DFT results

Q: What does r²SCAN+rVV10 give for the reaction SiMe3(OMe) → C4H11OSi* + H* (by C-H scission, with the H going to the surface's N; SiMe3(OMe) = methoxytrimethylsilane) on bare TiN(100) (1.16 nm² cell)?
A: The Bader charge of the reacting Ti atom at the transition state is 1.86 e, the Bader charge of the reacting N atom at the transition state is -1.74 e, the Bader charge of the reacting C atom at the transition state is -1.20 e and the Bader charge of the reacting H atom at the transition state is 0.35 e.

Q: What does r²SCAN+rVV10 give for the reaction SiMe2(NMe2)2 → SiMe2(NMe2)* + NMe2* (SiMe2(NMe2)2 = bis(dimethylamino)dimethylsilane) on a-TiO₂ with a surface OH coverage of 4.1 per nm² (1.46 nm² cell) (remark: one patch of a glass that a learned potential made)?
A: The Bader charge of the reacting Ti atom at the transition state is 2.34 e, the Bader charge of the reacting O atom at the transition state is -1.38 e, the Bader charge of the reacting Si atom at the transition state is 3.00 e and the Bader charge of the reacting N atom at the transition state is -1.20 e.